Relaxed structures from a DFT study of one HCl molecule in amorphous GeS2

They can include metastable forms, forms that only their symmetry keeps from distorting, and reference structures, such as a clean host or a free molecule. Many lattices were held, and may come from another functional. Learned potentials proposed many of the starting structures, and made any amorphous part.

A cell of the film with one added HCl (1 Cl, 34 Ge, 1 H and 68 S atoms), relaxed in r2SCAN+rVV10:
104
Lattice="14.2272 -0.506 -0.2694 -0.4962 14.2241 -0.0402 -0.2698 -0.0432 13.937" pbc="T T T"
Ge 9.859 1.6 0.052
Ge 12.778 3.219 0.181
Ge 2.5 8.91 0.188
Ge 6.824 1.476 0.305
H 11.659 13.719 0.638
S 8.554 10.103 0.722
Cl 10.66 12.885 0.741
S 13.659 1.229 0.794
S 4.727 1.52 0.949
S -0.075 5.388 1.082
S 8.687 6.354 1.131
S 11.842 8.667 1.245
S 10.919 3.278 1.369
Ge 11.037 6.159 1.526
S 5.736 8.121 1.534
S 5.515 11.887 1.617
S 8.33 1.108 1.8
Ge 7.966 8.254 1.891
S 5.403 4.943 1.996
S -0.32 12.208 2.217
S 2.676 9.473 2.369
Ge 4.877 9.911 2.47
Ge 4.526 3.007 2.608
S 2.323 2.665 2.732
Ge 12.558 10.202 2.811
S 2.077 6.276 3.62
S 11.402 6.3 3.839
Ge 1.198 11.366 3.784
Ge 5.952 12.284 3.752
S 12.021 0.195 3.95
S 13.597 3.467 3.892
S 10.717 10.881 3.852
S 8.107 12.724 3.953
Ge 6.195 4.931 4.108
S 8.297 8.499 4.074
Ge 1.589 4.175 4.186
S 8.38 4.712 4.397
S -0.255 9.626 4.368
S 4.649 13.924 4.463
S 5.499 2.873 4.598
S 5.344 10.308 4.604
Ge 9.439 6.671 4.689
Ge 11.427 12.542 5.138
Ge 13.101 1.723 5.196
S 5.395 6.602 5.358
Ge 3.205 6.224 5.542
S 8.288 1.315 6.065
S 13.377 11.986 6.077
Ge 8.139 13.326 6.087
S 2.52 4.199 6.218
S 0.739 1.38 6.38
S 11.504 2.419 6.576
Ge 4.8 13.476 6.636
S 9.506 7.411 6.83
S 2.488 7.887 6.863
S 2.916 12.336 6.877
S 10.083 12.7 6.944
S 13.061 5.868 6.974
S 13.57 13.676 7.236
S 6.576 12.252 7.252
S 6.989 4.09 7.595
Ge 7.165 1.891 7.883
Ge 12.433 3.933 7.914
S 5.095 1.024 7.983
Ge 11.225 6.626 8.004
S 5.723 8.417 8.241
Ge 3.749 7.526 8.658
S 3.79 5.337 9.049
S 10.733 4.726 9.12
S 0.774 11.026 9.056
Ge 2.65 12.228 9.069
S -0.17 3.297 9.222
Ge 5.887 4.692 9.444
S 12.004 8.264 9.354
S 8.59 9.333 9.412
S 8.422 1.416 9.694
S 2.568 -0.057 10.035
S 4.573 11.582 10.027
Ge 6.882 8.095 10.108
S 2.622 8.407 10.365
S 7.302 5.951 10.632
S 5.149 2.956 10.654
Ge 10.33 8.828 10.712
S 0.268 11.143 11.039
S 13.406 -0.154 11.205
Ge 6.966 1.86 11.298
Ge -0.262 4.012 11.305
S 0.034 6.199 11.257
Ge 4.087 9.8 11.25
Ge 0.55 13.336 11.392
S 11.968 3.086 11.963
S 5.984 8.921 11.966
S 10.88 10.579 12.011
S 1.416 3.083 12.437
S 9.747 7.44 12.361
S 6.41 0.054 12.457
S 7.665 3.112 13.067
Ge 0.319 1.26 13.169
S 3.253 10.585 13.161
Ge 0.555 6.578 13.367
S 1.238 13.809 13.474
S 0.079 8.743 13.64
Ge 10.082 9.276 13.642
S 2.767 6.735 13.766

A cell of the film with one added HCl (1 Cl, 34 Ge, 1 H and 68 S atoms), relaxed in r2SCAN+rVV10:
104
Lattice="14.2272 -0.506 -0.2694 -0.4962 14.2241 -0.0402 -0.2698 -0.0432 13.937" pbc="T T T"
Ge 9.954 1.598 0.124
Ge 12.747 3.401 0.122
Ge 6.917 1.366 0.349
Ge 2.572 8.949 0.289
S 8.632 10.04 0.677
S 13.509 1.407 0.76
S 4.806 1.418 0.949
S 11.765 12.394 1.046
S -0.068 5.491 1.083
S 8.674 6.26 1.118
S 10.89 3.452 1.332
S 11.83 8.678 1.339
Ge 11.02 6.124 1.439
S 5.787 8.065 1.532
S 5.638 11.809 1.66
Ge 8.009 8.198 1.844
S 8.424 1.054 1.859
S 5.426 4.873 1.993
Ge -0.419 13.57 2.287
S 2.736 9.546 2.423
Ge 12.087 10.688 2.389
Ge 4.931 9.843 2.509
Ge 4.57 2.922 2.59
S 2.361 2.608 2.7
S -0.029 11.484 3.173
S 2.087 6.207 3.677
S 11.408 6.111 3.776
Ge 6.015 12.208 3.801
S 12.268 -0.025 4.035
S 13.667 3.305 3.957
S 8.36 8.422 4.028
S 8.164 12.673 4.016
Ge 6.207 4.855 4.108
Ge 1.652 4.084 4.205
S 10.792 10.638 4.209
S 8.393 4.629 4.412
S 4.655 13.815 4.509
S 5.538 2.782 4.581
H 12.768 7.657 4.598
S 5.438 10.223 4.642
Ge 9.463 6.583 4.655
Cl 13.636 8.457 5.176
Ge 13.256 1.576 5.304
Ge 11.492 12.395 5.349
S 5.418 6.521 5.369
Ge 3.23 6.139 5.592
S 8.293 1.266 6.096
Ge 8.155 13.279 6.14
S 2.598 4.084 6.229
S 13.376 11.886 6.418
S 0.854 1.243 6.564
S 11.578 2.234 6.602
Ge 4.81 13.405 6.689
S 9.602 7.386 6.763
S 13.103 5.719 6.94
S 2.517 7.767 6.951
S 2.898 12.335 6.999
S 10.086 12.718 7.073
S 6.596 12.194 7.299
S 13.572 13.633 7.462
S 6.997 4.032 7.652
Ge 7.185 1.833 7.921
Ge 12.44 3.82 7.905
Ge 11.284 6.54 7.95
S 5.121 0.965 8.029
S 5.782 8.273 8.276
Ge 3.801 7.416 8.727
S 10.707 4.647 9.037
S 3.815 5.231 9.149
S 0.854 10.991 9.194
Ge 2.722 12.206 9.207
S -0.136 3.28 9.263
S 12.067 8.171 9.306
S 8.653 9.199 9.401
Ge 5.918 4.6 9.525
S 8.472 1.335 9.708
S 4.684 11.515 10.042
Ge 6.942 7.991 10.146
S 2.656 -0.111 10.264
S 2.71 8.355 10.424
S 5.21 2.851 10.742
S 7.329 5.853 10.722
Ge 10.406 8.722 10.686
S 0.224 11.142 11.135
S 13.371 -0.132 11.199
Ge 7.037 1.745 11.334
Ge -0.249 4.081 11.308
S 0.13 6.252 11.255
Ge 4.178 9.755 11.296
Ge 0.5 13.331 11.492
S 11.933 3.285 11.913
S 6.08 8.871 11.995
S 10.97 10.463 11.995
S 9.839 7.324 12.34
S 6.528 -0.068 12.508
S 1.379 3.095 12.473
S 7.762 2.998 13.099
Ge 0.197 1.328 13.193
S 3.332 10.585 13.174
Ge 0.611 6.659 13.378
Ge 10.154 9.162 13.613
S 1.04 13.823 13.639
S 0.145 8.809 13.696
S 2.808 6.767 13.815

A cell of the film with one added HCl (1 Cl, 34 Ge, 1 H and 68 S atoms), relaxed in r2SCAN+rVV10:
104
Lattice="14.2272 -0.506 -0.2694 -0.4962 14.2241 -0.0402 -0.2698 -0.0432 13.937" pbc="T T T"
Ge 10.446 9.173 -0.232
Ge 9.85 1.523 0.029
Ge 12.756 3.192 0.175
Ge 2.506 8.912 0.196
Ge 6.755 1.449 0.292
S 8.648 10.051 0.699
S 13.555 1.182 0.766
S 4.677 1.551 1.002
S -0.111 5.387 1.079
S 8.666 6.309 1.158
S 10.868 3.247 1.339
S 11.867 8.519 1.354
S 5.773 8.133 1.532
Ge 11.008 6.042 1.577
S 5.574 11.888 1.606
S 8.284 0.989 1.742
Ge 8.004 8.236 1.903
S 5.369 4.967 2.036
S -0.307 12.105 2.047
S 2.708 9.482 2.378
Ge 4.914 9.924 2.465
S 2.271 2.73 2.747
Ge 4.478 3.04 2.653
Ge 12.595 10.176 2.789
S 2.024 6.343 3.636
S 10.735 10.966 3.714
Ge 1.224 11.416 3.684
Ge 5.981 12.298 3.746
S 12.029 0.211 3.91
S 13.549 3.499 3.878
S 11.372 6.19 3.893
S 8.132 12.74 3.968
Ge 6.148 4.956 4.15
S 8.341 8.51 4.08
Ge 1.535 4.24 4.196
S 8.33 4.717 4.431
S -0.212 9.7 4.41
S 4.681 13.941 4.45
S 5.371 10.325 4.601
S 5.426 2.912 4.655
Ge 9.422 6.655 4.72
Ge 11.442 12.56 5.096
Ge 13.096 1.737 5.166
S 5.355 6.644 5.376
Ge 3.159 6.288 5.555
S 13.401 12.008 6.021
S 8.294 1.338 6.074
Ge 8.158 13.351 6.097
S 2.451 4.274 6.236
S 0.747 1.403 6.335
S 11.512 2.385 6.581
Ge 4.814 13.492 6.625
S 9.518 7.411 6.856
S 2.504 7.974 6.881
S 2.943 12.331 6.863
S 10.113 12.705 6.918
S 13.072 5.832 6.966
S 14.081 -0.53 7.232
S 6.594 12.286 7.268
S 7.011 4.11 7.607
S 5.072 1.053 7.95
Ge 7.148 1.905 7.882
Ge 12.446 3.898 7.911
Ge 11.239 6.586 7.997
S 5.779 8.474 8.261
Ge 3.791 7.589 8.656
S 3.815 5.396 9.007
S 0.795 11.033 9.043
S 10.737 4.692 9.107
Ge 2.665 12.244 9.057
S -0.154 3.286 9.232
Ge 5.897 4.734 9.438
S 12.053 8.204 9.355
S 8.671 9.351 9.507
S 8.353 1.375 9.707
S 2.571 -0.041 10.012
S 4.584 11.616 10.039
Ge 6.915 8.13 10.139
S 2.661 8.43 10.381
S 5.112 3.026 10.65
S 7.314 5.979 10.641
Ge 10.411 8.728 10.75
S 0.316 11.145 11.033
S 13.402 -0.179 11.176
Ge 6.873 1.842 11.28
Ge -0.274 4.01 11.314
S 0.058 6.195 11.26
Ge 4.11 9.835 11.27
Ge 0.565 13.347 11.382
H 9.423 11.812 11.837
Cl 8.361 12.566 11.893
S 11.943 3.119 11.953
S 6.009 8.963 11.988
S 11.123 10.399 12.107
S 6.114 0.104 12.425
S 9.815 7.329 12.387
S 1.378 3.065 12.462
S 7.676 3.027 13.053
Ge 0.265 1.24 13.177
S 3.264 10.595 13.185
Ge 0.546 6.576 13.378
S 1.23 13.82 13.468
S 0.084 8.75 13.654
S 2.761 6.734 13.784

A cell of the film with one added HCl (1 Cl, 34 Ge, 1 H and 68 S atoms), relaxed in r2SCAN+rVV10:
104
Lattice="14.2272 -0.506 -0.2694 -0.4962 14.2241 -0.0402 -0.2698 -0.0432 13.937" pbc="T T T"
Ge 9.879 1.554 0.097
Ge 12.774 3.205 0.186
Ge 2.504 8.909 0.186
Ge 6.825 1.475 0.297
S 8.631 10.068 0.706
S 13.555 1.188 0.779
S 4.721 1.551 0.926
S -0.088 5.396 1.078
S 8.678 6.334 1.161
S 11.876 8.566 1.331
S 10.902 3.279 1.373
S 5.757 8.137 1.54
Ge 11.026 6.082 1.571
S 5.538 11.889 1.627
S 8.302 1.088 1.819
Ge 7.985 8.25 1.909
S 5.395 4.961 1.994
S -0.323 12.163 2.109
S 2.682 9.475 2.371
Ge 4.884 9.919 2.481
Ge 4.512 3.024 2.594
S 2.306 2.695 2.706
Ge 12.576 10.203 2.801
S 2.056 6.306 3.621
S 10.713 10.972 3.73
Ge 1.204 11.418 3.721
Ge 5.953 12.294 3.766
S 12.025 0.212 3.912
S 13.587 3.487 3.87
S 11.389 6.221 3.885
S 8.105 12.736 3.981
Ge 6.166 4.948 4.111
S 8.331 8.517 4.084
Ge 1.578 4.197 4.17
S 8.348 4.722 4.422
S -0.239 9.695 4.409
S 4.66 13.943 4.469
S 5.465 2.892 4.595
S 5.34 10.319 4.617
Ge 9.432 6.667 4.71
Ge 11.425 12.568 5.108
Ge 13.1 1.737 5.162
S 5.371 6.628 5.351
Ge 3.181 6.25 5.545
S 13.381 12.005 6.036
S 8.282 1.348 6.063
Ge 8.146 13.358 6.109
S 2.497 4.223 6.211
S 0.739 1.395 6.347
S 11.505 2.407 6.555
Ge 4.81 13.504 6.646
S 9.533 7.428 6.843
S 2.498 7.917 6.88
S 2.929 12.359 6.879
S 10.102 12.716 6.931
S 13.082 5.838 6.98
S 13.57 13.692 7.205
S 6.587 12.294 7.284
S 6.936 4.141 7.577
Ge 7.148 1.946 7.87
Ge 12.436 3.902 7.909
S 5.091 1.055 7.988
Ge 11.242 6.596 7.998
S 5.757 8.408 8.264
Ge 3.764 7.538 8.67
S 0.784 11.037 9.045
S 10.722 4.7 9.096
S 3.775 5.353 9.069
Ge 2.658 12.243 9.071
S -0.186 3.263 9.232
S 12.045 8.21 9.366
Ge 5.871 4.706 9.459
S 8.646 9.3 9.481
S 8.428 1.54 9.672
S 2.569 -0.049 10.043
S 4.583 11.597 10.03
Ge 6.9 8.086 10.141
S 2.64 8.425 10.377
S 5.147 2.98 10.689
S 7.289 5.941 10.67
Ge 10.386 8.728 10.744
Cl 8.903 12.832 10.713
S 0.296 11.137 11.033
S 13.381 -0.194 11.191
S 0.068 6.175 11.246
Ge 6.971 1.875 11.295
Ge -0.284 3.994 11.313
Ge 4.103 9.82 11.261
H 9.568 11.906 11.343
Ge 0.548 13.336 11.396
S 11.937 3.128 11.97
S 6 8.944 11.983
S 11.059 10.425 12.093
S 6.383 0.069 12.442
S 9.798 7.338 12.392
S 1.368 3.046 12.457
S 7.729 3.078 13.075
Ge 0.25 1.227 13.185
S 3.265 10.591 13.176
Ge 0.559 6.569 13.36
S 1.21 13.805 13.484
S 0.086 8.74 13.626
Ge 10.15 9.146 13.699
S 2.772 6.735 13.771

A cell of the film with one added HCl (1 Cl, 34 Ge, 1 H and 68 S atoms), relaxed in r2SCAN+rVV10:
104
Lattice="14.2272 -0.506 -0.2694 -0.4962 14.2241 -0.0402 -0.2698 -0.0432 13.937" pbc="T T T"
Ge 10.433 9.187 -0.141
Ge 9.994 1.494 0.248
Ge 2.542 8.864 0.166
Ge 12.865 3.179 0.29
Ge 6.932 1.421 0.379
S 13.669 1.166 0.873
S 8.654 10.041 0.857
S 4.815 1.508 0.961
S -0.018 5.392 1.141
S 13.701 11.728 1.065
S 8.774 6.31 1.325
S 11.919 8.572 1.414
S 10.994 3.258 1.478
S 5.841 8.045 1.626
S 5.533 11.829 1.622
Ge 11.101 6.095 1.755
S 8.377 1.104 1.945
S 5.455 4.9 2.061
Ge 8.056 8.227 2.069
S 2.708 9.45 2.329
Ge 4.913 9.844 2.466
Ge 12.653 10.458 2.523
Ge 4.58 2.956 2.648
S 2.373 2.628 2.757
Ge 1.314 11.919 2.751
S 10.809 11.153 3.541
S 2.196 6.242 3.662
Ge 5.933 12.223 3.766
S 13.665 3.539 3.943
S 12.043 0.302 3.97
S 8.092 12.623 3.966
S 11.409 6.224 4.105
S 0.112 10.408 4.066
Ge 1.664 4.146 4.22
Ge 6.235 4.859 4.173
S 8.414 8.502 4.25
S 8.415 4.639 4.464
S 4.66 13.875 4.492
S 5.544 2.797 4.64
S 5.315 10.251 4.611
Ge 9.406 6.599 4.9
Ge 11.484 12.606 5.089
Ge 13.096 1.817 5.246
H 12.067 8.031 5.191
S 5.478 6.521 5.454
Ge 3.283 6.165 5.605
S 8.312 1.219 6.1
Cl 12.274 8.916 6.143
S 13.435 12.126 6.065
Ge 8.149 13.227 6.096
S 2.593 4.136 6.253
S 0.695 1.504 6.513
S 11.465 2.468 6.605
Ge 4.81 13.404 6.665
S 2.543 7.8 6.934
S 2.915 12.274 6.873
S 10.11 12.573 6.884
S 9.331 7.136 7.088
S 13.052 5.822 7.181
S 13.957 -0.456 7.33
S 6.584 12.167 7.272
S 7.073 3.987 7.69
Ge 7.207 1.779 7.936
S 5.123 0.948 8.022
Ge 12.411 3.864 8.049
Ge 11.192 6.546 8.189
S 5.768 8.348 8.319
Ge 3.8 7.437 8.729
S 3.864 5.249 9.147
S 0.731 11.005 9.111
Ge 2.625 12.18 9.063
S -0.208 3.186 9.32
S 10.741 4.631 9.305
Ge 5.968 4.605 9.533
S 11.989 8.177 9.533
S 8.613 9.315 9.574
S 8.475 1.242 9.723
S 2.574 -0.083 10.004
S 4.559 11.547 10.023
Ge 6.908 8.035 10.197
S 2.629 8.367 10.379
S 7.362 5.897 10.715
S 5.261 2.868 10.767
Ge 10.332 8.758 10.876
S 0.317 11.138 11.117
S 13.452 -0.204 11.317
S 0.067 6.138 11.279
Ge 4.094 9.766 11.254
Ge 7.079 1.738 11.36
Ge -0.268 3.959 11.383
Ge 0.616 13.338 11.439
S 5.957 8.862 12.027
S 11.98 3.086 12.091
S 10.957 10.473 12.192
S 1.426 3.07 12.513
S 9.761 7.342 12.509
S 6.509 -0.04 12.56
S 7.862 2.976 13.11
S 3.277 10.558 13.165
Ge 0.365 1.237 13.268
Ge 0.598 6.529 13.383
S 1.414 13.872 13.472
S 0.118 8.697 13.626
S 2.819 6.693 13.761

A cell of the film with one added HCl (1 Cl, 34 Ge, 1 H and 68 S atoms), relaxed in r2SCAN+rVV10:
104
Lattice="14.2272 -0.506 -0.2694 -0.4962 14.2241 -0.0402 -0.2698 -0.0432 13.937" pbc="T T T"
Ge 2.418 8.827 0.128
Ge 6.846 1.53 0.221
Ge 9.907 1.451 0.389
Ge 12.643 3.195 0.434
S 4.71 1.715 0.689
S 8.552 10.213 0.674
S 13.54 1.196 0.917
S 14.007 4.897 1.024
S 8.631 6.449 1.044
S 11.749 8.64 1.256
S 5.729 8.191 1.446
Ge 10.956 6.141 1.488
S 5.37 11.935 1.612
S 10.816 3.234 1.677
Ge 7.949 8.352 1.828
S 8.111 1.089 1.907
S 5.374 5.02 1.916
S -0.271 12.116 1.983
S 2.635 9.377 2.322
Ge 4.808 9.921 2.424
Ge 4.533 3.051 2.477
S 2.337 2.651 2.671
Ge 12.597 10.216 2.716
S 2.12 6.242 3.578
S 10.75 11.036 3.634
Ge 1.259 11.358 3.596
Ge 5.863 12.272 3.748
S 11.392 6.373 3.799
S 8.046 12.594 3.906
S 12.047 0.248 3.975
S 13.643 3.53 4.028
Ge 6.251 4.923 3.986
S 8.31 8.591 4.005
Ge 1.649 4.142 4.169
S 8.442 4.759 4.243
S 5.609 2.833 4.41
S -0.251 9.718 4.356
S 4.615 13.924 4.518
Ge 9.417 6.742 4.621
S 5.242 10.288 4.569
Ge 11.46 12.554 5.09
Ge 13.046 1.783 5.28
S 5.502 6.57 5.284
Ge 3.314 6.203 5.46
S 8.277 1.178 5.961
S 13.414 12.024 6.036
Ge 8.134 13.202 6.035
S 2.699 4.154 6.133
S 11.304 2.457 6.504
S 0.62 1.48 6.606
S 2.672 7.942 6.71
Ge 4.821 13.483 6.693
S 9.386 7.487 6.777
S 12.807 5.821 6.938
S 10.082 12.583 6.879
S 2.91 12.391 6.959
S 6.569 12.189 7.249
S 13.454 13.654 7.298
S 7.317 4.012 7.461
Ge 7.326 1.826 7.849
S 5.226 1.043 8.049
Ge 12.109 3.913 7.968
Ge 11.051 6.713 8.024
S 5.814 8.644 8.135
H 0.262 6.235 8.442
Ge 3.92 7.576 8.521
S 4.22 5.385 8.809
Cl 1.335 5.718 9.014
S 13.448 2.637 9.185
S 10.509 4.854 9.182
S 0.779 11.066 9.172
Ge 2.638 12.291 9.154
Ge 6.296 4.797 9.277
S 11.96 8.352 9.288
S 8.641 9.649 9.418
S 8.638 1.348 9.628
Ge 6.984 8.28 9.979
S 2.525 0.026 10.058
S 4.555 11.663 10.134
S 2.726 8.344 10.248
S 7.67 6.172 10.355
S 5.518 3.155 10.607
Ge 10.349 9.004 10.695
S 0.249 11.248 11.145
Ge 7.228 1.891 11.248
Ge 13.528 3.566 11.197
Ge 4.115 9.764 11.201
S 13.324 -0.126 11.283
S 13.568 5.784 11.275
Ge 0.519 13.455 11.453
S 6.023 8.88 11.889
S 10.963 10.689 12.059
S 11.64 3.044 12.268
S 9.744 7.572 12.297
S 6.478 0.122 12.36
S 1.106 3.261 12.499
S 7.971 3.025 13.082
S 3.225 10.472 13.121
Ge 0.176 1.35 13.26
Ge 0.275 6.583 13.509
S 1.225 14.001 13.509
S 2.533 6.631 13.65
Ge 10.084 9.357 13.627
S -0.036 8.786 13.763

A cell of the film with one added HCl (1 Cl, 34 Ge, 1 H and 68 S atoms), relaxed in r2SCAN+rVV10:
104
Lattice="13.929 0.1517 0.3745 0.147 13.489 0.2666 0.3714 0.2651 14.7419" pbc="T T T"
S 8.284 0.464 0.338
Ge 8.75 6.316 0.489
Ge 6.316 1.283 0.687
S 1.334 10.833 0.935
S 12.046 2.139 1.005
S 3.116 2.818 0.993
S 10.043 7.804 1.544
S 4.703 5.815 1.722
Ge 2.659 6.705 1.798
S 13.157 8.38 2.159
S 8.291 5.025 2.258
S 1.093 0.741 2.627
Ge 0.908 9.431 2.607
S 1.284 5.193 2.693
Ge 12.818 1.063 2.811
S 5.893 1.815 2.837
S 11.847 12.629 2.823
S 11.846 5.012 2.874
Ge 9.982 6.207 3.112
S 2.81 8.419 3.212
Ge 13.368 6.529 3.372
S 7.201 8.832 3.354
H 7.736 2.494 3.9
S 4.869 11.701 4.167
S 8.155 12.441 4.213
S 10.708 9.803 4.259
S 6.025 7.513 4.406
Ge 6.184 13.49 4.378
S 3.139 3.013 4.485
S 0.438 10.584 4.476
Ge 6.846 10.678 4.551
Ge 12.252 11.362 4.602
Ge 1.417 1.626 4.653
Cl 8.721 2.664 4.747
S 12.062 1.804 4.803
S 9.611 6.719 5.253
S 13.548 3.025 5.496
S 13.306 7.174 5.507
Ge 11.308 8.129 5.583
S 5.818 1.014 6.101
S 2.149 13.315 6.101
S 5.465 4.701 6.167
Ge 3.421 3.856 6.521
S 11.691 12.399 6.522
Ge 6.233 8.097 6.59
S 7.236 10.063 6.67
S 1.939 5.503 6.831
Ge 3.809 0.52 6.939
S 4.109 8.59 7.149
S 9.606 3.9 7.838
S 11.263 8.599 7.761
S 7.449 6.88 8.037
Ge 11.603 10.769 8.025
S 3.216 2.327 8.136
Ge 3.096 6.904 8.151
S 4.491 12.127 8.248
Ge 6.084 5.139 8.259
S 8.368 0.433 9.003
S 13.7 10.815 9.061
S 11.964 0.753 9.324
Ge 8.524 2.618 9.321
S 12.729 4.464 9.329
S 1.475 7.927 9.327
S 6.443 3.357 9.543
S 4.364 5.728 9.532
S 10.109 10.992 9.616
Ge 10.566 4.596 9.734
Ge 13.724 12.845 9.727
Ge 3.148 11.79 9.983
S 1.579 13.449 10.281
S 1.713 4.55 10.443
S 9.845 6.601 10.364
Ge 10.258 13.082 10.411
Ge 2.56 9.439 10.571
S 4.569 8.65 10.987
S 9.766 3.023 11.117
Ge 13.508 4.609 11.421
S 7.483 10.109 11.649
S 4.441 12.313 11.747
S 3.762 2.21 12.099
Ge 5.34 10.321 12.233
S 12.877 2.644 12.326
S 13.065 6.621 12.282
Ge 2.703 4.152 12.377
Ge 10.842 6.783 12.357
S 1.364 9.978 12.4
S 10.485 13.065 12.554
S 4.32 5.571 12.919
S 10.648 8.923 12.932
Ge 8.206 12.873 13.442
Ge 8.518 9.391 13.521
S 10.182 5.239 13.818
S 1.117 4.378 13.948
S 1.404 0.581 14.074
Ge 3.463 1.493 14.175
Ge 14.045 2.557 14.231
S 7.414 7.563 14.209
Ge 2.633 9.653 14.232
S 6.809 3.551 14.408
S 4.849 10.007 14.38
S 2.159 7.522 14.57
Ge 4.879 4.549 14.833
S 8.613 11.036 14.932
S 5.233 13.573 14.992

A cell of the film with one added HCl (1 Cl, 34 Ge, 1 H and 68 S atoms), relaxed in r2SCAN+rVV10:
104
Lattice="13.929 0.1517 0.3745 0.147 13.489 0.2666 0.3714 0.2651 14.7419" pbc="T T T"
S 8.201 0.388 0.234
Ge 8.82 6.316 0.522
Ge 6.296 1.29 0.687
S 1.343 10.794 0.804
S 3.118 2.863 0.971
S 12.037 2.149 1.069
S 10.073 7.858 1.557
S 4.746 5.816 1.67
Ge 2.7 6.689 1.784
S 13.196 8.397 2.193
S 8.372 5.054 2.321
Ge 0.986 9.454 2.548
S 1.144 0.78 2.623
S 6.036 1.878 2.826
S 1.341 5.208 2.75
Ge 12.867 1.077 2.866
S 11.893 5.067 2.921
S 11.909 12.632 2.954
S 2.902 8.452 3.119
Ge 10.043 6.286 3.15
S 7.228 8.832 3.313
Ge 13.434 6.563 3.422
S 4.908 11.748 4.06
S 8.198 12.431 4.124
Ge 6.247 13.523 4.302
S 3.255 2.999 4.447
S 6.106 7.48 4.387
S 10.811 9.864 4.412
S 0.613 10.596 4.43
Ge 6.859 10.696 4.479
Ge 1.514 1.642 4.652
Ge 12.413 11.369 4.726
S 12.154 1.797 4.88
S 9.673 6.787 5.297
S 13.643 3.041 5.531
S 13.395 7.2 5.556
Ge 11.401 8.152 5.685
S 5.914 0.963 6.072
S 2.257 13.311 6.051
S 5.578 4.696 6.191
Ge 3.521 3.856 6.479
Ge 6.246 8.142 6.552
S 7.23 10.114 6.608
S 1.998 5.478 6.702
S 12.118 12.351 6.729
Ge 3.894 0.515 6.911
S 4.103 8.623 7.034
S 9.514 3.908 7.888
S 11.419 8.55 7.875
Ge 3.074 6.938 8.016
S 3.315 2.336 8.096
S 7.422 6.987 8.078
Ge 11.632 10.735 8.206
Ge 6.081 5.227 8.294
S 4.562 12.173 8.314
S 8.167 0.526 8.968
S 1.43 7.987 9.117
S 12.669 4.417 9.328
S 9.758 11.033 9.312
S 11.802 0.614 9.395
Ge 8.423 2.673 9.404
S 4.284 5.786 9.461
S 6.415 3.557 9.719
Ge 10.514 4.579 9.773
S 13.314 10.651 9.8
Ge 3.079 11.815 9.939
S 1.537 13.507 10.011
Ge 13.487 12.74 10.335
Ge 10.006 13.024 10.317
S 1.688 4.562 10.419
S 9.801 6.585 10.408
Ge 2.535 9.429 10.427
S 4.56 8.668 10.821
S 9.719 3.015 11.171
Ge 13.484 4.638 11.396
S 7.44 10.037 11.601
S 4.3 12.263 11.79
S 3.69 2.202 12.086
S 13.076 6.679 12.193
Ge 5.291 10.287 12.157
S 1.362 9.789 12.315
S 12.844 2.69 12.35
Ge 2.672 4.17 12.36
Ge 10.856 6.807 12.366
S 10.142 12.882 12.458
S 4.318 5.57 12.86
S 10.622 8.953 12.906
Cl 13.189 12.668 12.902
H 0.484 12.92 12.854
Ge 7.934 12.762 13.442
Ge 8.472 9.344 13.487
S 1.094 4.423 13.948
S 10.323 5.262 13.883
S 1.368 0.634 14.139
Ge 3.458 1.522 14.178
S 7.469 7.454 14.168
Ge 2.646 9.559 14.152
Ge 13.997 2.62 14.263
S 6.8 3.525 14.34
S 4.859 9.872 14.298
S 2.129 7.454 14.579
Ge 4.897 4.561 14.781
S 8.472 10.955 14.931
S 5.162 13.579 15.058

A cell of the film with one added HCl (1 Cl, 34 Ge, 1 H and 68 S atoms), relaxed in r2SCAN+rVV10:
104
Lattice="13.929 0.1517 0.3745 0.147 13.489 0.2666 0.3714 0.2651 14.7419" pbc="T T T"
S 8.253 0.435 0.309
Ge 8.765 6.297 0.478
Ge 6.298 1.28 0.713
S 12.014 2.171 1.027
S 3.1 2.827 1.022
S 1.425 10.849 0.965
S 10.08 7.801 1.485
S 4.722 5.811 1.73
Ge 2.687 6.716 1.835
S 13.185 8.397 2.177
S 8.338 5.024 2.274
Ge 0.933 9.454 2.624
S 1.057 0.776 2.663
S 1.313 5.206 2.732
Ge 12.787 1.123 2.852
S 5.998 1.857 2.855
S 11.886 5.049 2.881
S 11.797 12.706 2.899
Ge 10.021 6.243 3.09
S 2.823 8.426 3.255
S 7.195 8.845 3.348
Ge 13.408 6.56 3.401
S 4.868 11.73 4.134
S 8.157 12.432 4.197
S 10.731 9.83 4.254
Ge 6.199 13.516 4.347
S 6.033 7.511 4.398
S 3.148 2.996 4.502
S 0.452 10.627 4.479
Ge 6.829 10.691 4.545
Ge 12.26 11.398 4.624
Ge 1.397 1.648 4.689
S 12.032 1.872 4.842
S 9.622 6.76 5.224
S 13.537 3.069 5.545
S 13.32 7.201 5.537
Ge 11.323 8.16 5.583
S 5.833 0.992 6.098
S 2.138 13.331 6.126
S 5.473 4.707 6.173
Ge 3.435 3.847 6.533
Ge 6.219 8.103 6.581
S 11.696 12.408 6.555
S 7.208 10.076 6.665
S 1.941 5.485 6.84
Ge 3.821 0.518 6.942
S 4.092 8.582 7.142
S 9.605 3.857 7.754
S 11.243 8.609 7.762
S 7.442 6.902 8.035
Ge 11.608 10.77 8.044
S 3.249 2.322 8.153
Ge 3.089 6.897 8.155
S 4.483 12.113 8.242
Ge 6.085 5.156 8.264
S 8.356 0.426 8.904
S 13.704 10.801 9.076
S 11.969 0.748 9.335
Ge 8.517 2.604 9.258
S 12.754 4.415 9.284
S 1.474 7.913 9.343
S 4.361 5.726 9.538
S 6.462 3.383 9.552
Ge 10.584 4.549 9.646
S 10.106 10.992 9.629
Ge 13.722 12.831 9.743
Ge 3.147 11.778 9.984
S 9.839 6.539 10.287
S 1.577 13.436 10.296
S 1.709 4.522 10.446
Ge 10.223 13.099 10.362
Ge 2.569 9.425 10.58
S 9.795 2.983 11.036
S 4.583 8.641 10.972
Ge 13.497 4.561 11.393
S 7.487 10.089 11.629
S 4.449 12.306 11.741
S 3.726 2.188 12.133
Ge 5.348 10.315 12.217
S 12.869 2.609 12.328
S 13.025 6.564 12.251
Ge 10.801 6.702 12.298
Ge 2.679 4.137 12.395
S 1.385 9.96 12.416
S 10.395 13.184 12.505
S 10.624 8.843 12.839
S 4.298 5.556 12.928
Ge 8.159 12.864 13.421
Ge 8.528 9.344 13.479
S 10.116 5.187 13.778
S 1.09 4.379 13.959
S 1.366 0.583 14.127
Ge 3.431 1.489 14.218
S 7.406 7.559 14.24
Ge 2.664 9.65 14.245
Ge 14.015 2.56 14.252
S 6.787 3.533 14.4
S 4.884 9.992 14.365
S 2.183 7.526 14.605
Cl 12.369 11.22 14.704
Ge 4.868 4.541 14.845
H 11.066 11.161 14.768
S 8.716 11.008 14.877
S 5.198 13.571 15.041
